Computed values

* bond-breaking step that turns adsorbed CH3F into adsorbed CH3 plus fluorine adatom on Si/Ti-terminated Ti5Si3(0001): RPBE//rev-vdW-DF2 (remark: the program warned about an electronic state) Ea from the adsorbed reactant 0.62 eV, transition-state energy referenced to the vapor-phase reactant 0.49 eV
* Al(C2H5)(acac)* → Al(C2H5)* + acac* step on the Al-terminated (100) facet of NiAl, acac: acetylacetonate: r²SCAN+rVV10//rev-vdW-DF2 (remark: the same calculation in rev-vdW-DF2 missed its lab check; the saddle has no imaginary mode on a rigid slab) Ea from the adsorbed reactant 1.10 eV
* conversion of surface-bound N2O to surface-bound N2 and one O adatom on Mo(110) with acac preadsorbed at an areal density of 2.3 nm⁻², 1.75 nm² cell, acac: acetylacetonate: optB88-vdW//rev-vdW-DF2 (remark: the same calculation in rev-vdW-DF2 missed its lab check on clean surfaces' barriers; the layer rearranges into a higher form than its reference, and a lower one may exist; an adsorbed state may be short-lived; it may split as it lands; the layer has a lower arrangement that the search missed) Ea from the adsorbed reactant 0.00 eV
* reaction SiIOCH(CH2N(CH3)2)(CH3)* ⟶ dmap* + SiI* on a NiSi(010) slab terminated by Ni and Si (cell axes ordered b < a < c), dmap: 1-dimethylamino-2-propoxide: r²SCAN+rVV10//rev-vdW-DF2 (remark: the same calculation in rev-vdW-DF2 missed its lab check; the saddle has no imaginary mode on a rigid slab) Ea from the adsorbed reactant 0.14 eV
* reaction Al(N(CH3)2)3* → Al(N(CH3)2)2* + N(CH3)2* on Al-terminated RuAl(100) precovered with 1.9 (EtCp) per nm², supercell area of 1.61 nm²: optB88-vdW//rev-vdW-DF2 (remark: the same calculation in rev-vdW-DF2 missed its lab check on clean surfaces' barriers; the layer rearranges into a higher form than its reference, and a lower one may exist; the layer has a lower arrangement that the search missed; the search may have missed a lower arrangement of the layer) Ea from the adsorbed reactant 0.82 eV
* Hacac* → acac* + H* on the Ir(100) surface, Hacac: acetylacetone (enol), acac: acetylacetonate: rev-vdW-DF2 (remark: this method missed its lab check) Ea from the adsorbed reactant 0.86 eV, transition-state energy referenced to the vapor-phase reactant -1.39 eV
* *NH3 → *NH2 + *H on Rh(211) predosed with chlorine to 5.6 atoms nm⁻², supercell area of 1.07 nm²: r²SCAN+rVV10//rev-vdW-DF2 (remark: the same calculation in rev-vdW-DF2 missed its lab check on clean surfaces' barriers; the barrier may be too high, as the path starts above the reactants' lowest state; the layer rearranges into a higher form than its reference, and a lower one may exist; the slab's lower magnetic state isn't used) Ea from the adsorbed reactant 1.68 eV, reverse Ea relative to isolated adsorbed products 1.12 eV, transition-state destabilisation relative to the clean surface, both energies referenced to the gas (positive = less stable) 0.54 eV
* the reaction SiH3Cl* → SiH3* + Cl* on Si-terminated tetragonal MoSi2(112) precovered with 3.6 (Cp) per nm², 1.65 nm² cell: rev-vdW-DF2 (remark: this method missed its lab check on clean surfaces' barriers; the barrier may be too high, as the path starts above the reactants' lowest state; the layer rearranges into a higher form than its reference, and a lower one may exist; the search may have missed a lower arrangement of the layer) Ea from the adsorbed reactant 1.24 eV, transition-state energy referenced to the vapor-phase reactant 0.94 eV
* reaction N2H4* → 2 NH2* on Ru(10-15) precovered with 2.4 Me-amd per nm², 1.69 nm² cell, Me-amd: N,N'-dimethylacetamidinate: RPBE//rev-vdW-DF2 Ea from the adsorbed reactant 0.40 eV, reverse Ea relative to isolated adsorbed products 1.90 eV
* surface step AlH(CH3)2(ads) → AlH(CH3)(ads) + CH3(ads) on Al/Sc-terminated Al3Sc(111) with a preadsorbed N(CH3)2 coverage of 4.3 nm⁻², supercell area of 1.16 nm²: r²SCAN+rVV10//rev-vdW-DF2 (remark: the same calculation in rev-vdW-DF2 missed its lab check on clean surfaces' barriers; the barrier may be far too high, as the path may not begin at the reactant's lowest pose; the surface itself rearranges) Ea from the adsorbed reactant 1.40 eV, transition-state energy referenced to the vapor-phase reactant -0.26 eV
* surface step CH3CCCCH2(ads) → CH3CC(ads) + CH2C(ads) on Al/Rh-terminated RhAl(110) with a preadsorbed AlCl coverage of 4.9 nm⁻², supercell area of 1.01 nm²: rev-vdW-DF2 (remark: this method missed its lab check on clean surfaces' barriers; an adsorbed state may be short-lived) Ea from the adsorbed reactant 1.23 eV
* splitting of surface-bound SiCl2OC(CH3)(CHC(CH3)(O)) into acac* and SiCl2* on the Co/Si-terminated (110) facet of CoSi2, acac: acetylacetonate: optB88-vdW//rev-vdW-DF2 (remark: the same calculation in rev-vdW-DF2 missed its lab check) Ea from the adsorbed reactant 0.46 eV
* AlH2(CH3)* → AlH(CH3)* + H* step on Al-terminated D0₂₃-ZrAl3(110): r²SCAN+rVV10//rev-vdW-DF2 (remark: the same calculation in rev-vdW-DF2 missed its lab check) Ea from the adsorbed reactant 0.41 eV, transition-state energy referenced to the vapor-phase reactant -2.06 eV
* the reaction Al(CH3CH(CH2)CH3)3* → Al(CH3CH(CH2)CH3)2* + CH3CH(CH2)CH3* on Al-terminated θ-CuAl2(001) precovered with 2.7 (Cp) per nm², 1.83 nm² cell: optB88-vdW//rev-vdW-DF2 (remark: the same calculation in rev-vdW-DF2 missed its lab check on clean surfaces' barriers; the barrier may be too high, as the path starts above the reactants' lowest state; a lower path, on which other bonds change too, may exist) Ea from the adsorbed reactant 1.60 eV, transition-state energy referenced to the vapor-phase reactant 0.08 eV
* reaction Ni(CH2CHCH2)(Cp)* → Ni(CH2CHCH2)* + (Cp)* on Ni-terminated δ-Ni2Si(100) (axes b < a < c) precovered with 13.4 Si per nm², supercell area of 1.05 nm²: RPBE//rev-vdW-DF2 (remark: the surface itself rearranges; DFT didn't follow the whole path) Ea from the adsorbed reactant 0.56 eV
* dissociation of adsorbed Ta(CH3)(NH)Cl to adsorbed Ta(NH)Cl and CH3 on N-terminated ε-TaN(10-11): RPBE//rev-vdW-DF2 Ea from the adsorbed reactant 0.71 eV